Task: estimate the phonons alone in r2SCAN, at 300 K result for ScMgAu2 (Fm-3m).
Answer: electron mean free path λ at room temperature (r2SCAN) 7.6 nm

Q: What does phonons alone in r2SCAN, at 300 K give for Lu4Sc4OsIr7 (P-43m, cubic)?
A: The electron mean free path λ at room temperature (r2SCAN) is 80.9 nm.

Task: estimate the phonons alone in r2SCAN, at 300 K result for Sc2ZrN2 (P-3m1, trigonal).
Answer: electron mean free path λ at room temperature (r2SCAN) 9.8 nm

Q: What does phonons alone in r2SCAN, at 300 K give for La2Zn17 (R-3m, rhombohedral)?
A: The electron mean free path λ at room temperature (r2SCAN) is 11.6 nm.

Q: What does phonons alone in r2SCAN, at 300 K give for CaYMgSi2 (Pnma)?
A: The electron mean free path λ at room temperature (r2SCAN) is 6.9 nm.

Q: What does phonons alone in r2SCAN, at 300 K give for LiPd2Ga (P63/mmc)?
A: The electron mean free path λ at room temperature (r2SCAN) is 13.3 nm.

Q: What does phonons alone in r2SCAN, at 300 K give for Nb2MoTc2 (P4mm)?
A: The electron mean free path λ at room temperature (r2SCAN) is 25.0 nm.

Q: What does phonons alone in r2SCAN, at 300 K give for TbCoGeH2 (P63/mmc, hexagonal)?
A: The electron mean free path λ at room temperature (r2SCAN) is 3.2 nm.

Task: estimate the phonons alone in r2SCAN, at 300 K result for Mg2Ni9Zn2Ga6 (R-3m, rhombohedral).
Answer: electron mean free path λ at room temperature (r2SCAN) 11.7 nm

Q: What does phonons alone in r2SCAN, at 300 K give for LiCuSb (P4/nmm)?
A: The electron mean free path λ at room temperature (r2SCAN) is 10.6 nm.

Q: What does phonons alone in r2SCAN, at 300 K give for CsZn2As2 (I4/mmm, tetragonal)?
A: The electron mean free path λ at room temperature (r2SCAN) is 8.3 nm.

Task: estimate the phonons alone in r2SCAN, at 300 K result for Ti4GeN3 (P63/mmc).
Answer: electron mean free path λ at room temperature (r2SCAN) 3.9 nm

Task: estimate the phonons alone in r2SCAN, at 300 K result for MgHfGa2 (P4/mmm, tetragonal).
Answer: electron mean free path λ at room temperature (r2SCAN) 14.0 nm

Q: What does phonons alone in r2SCAN, at 300 K give for DyGaSb2 (C2221, orthorhombic)?
A: The electron mean free path λ at room temperature (r2SCAN) is 12.1 nm.

Q: What does phonons alone in r2SCAN, at 300 K give for Ti3Ag3C2 (R-3m, rhombohedral)?
A: The electron mean free path λ at room temperature (r2SCAN) is 14.5 nm.

Task: estimate the phonons alone in r2SCAN, at 300 K result for Li2Ni9Ga6Ge2 (R-3m, rhombohedral).
Answer: electron mean free path λ at room temperature (r2SCAN) 10.2 nm

Q: What does phonons alone in r2SCAN, at 300 K give for Ti5Cd4C3 (R-3m)?
A: The electron mean free path λ at room temperature (r2SCAN) is 10.3 nm.

Task: estimate the phonons alone in r2SCAN, at 300 K result for SmNiZn2 (Cmcm, orthorhombic).
Answer: electron mean free path λ at room temperature (r2SCAN) 5.4 nm

Q: What does phonons alone in r2SCAN, at 300 K give for YZn3 (Pnma, orthorhombic)?
A: The electron mean free path λ at room temperature (r2SCAN) is 5.4 nm.

Q: What does phonons alone in r2SCAN, at 300 K give for ScZr2N3 (P63mc)?
A: The electron mean free path λ at room temperature (r2SCAN) is 12.5 nm.

Q: What does phonons alone in r2SCAN, at 300 K give for MoZnAl2 (I4/mmm)?
A: The electron mean free path λ at room temperature (r2SCAN) is 52.1 nm.

Q: What does phonons alone in r2SCAN, at 300 K give for NiCuAl2 (Fm-3m, cubic)?
A: The electron mean free path λ at room temperature (r2SCAN) is 22.3 nm.

Task: estimate the phonons alone in r2SCAN, at 300 K result for In3S4 (Fd-3m, cubic).
Answer: electron mean free path λ at room temperature (r2SCAN) 1.8 nm

Task: estimate the phonons alone in r2SCAN, at 300 K result for TaNb3C4 (Cmmm).
Answer: electron mean free path λ at room temperature (r2SCAN) 3.4 nm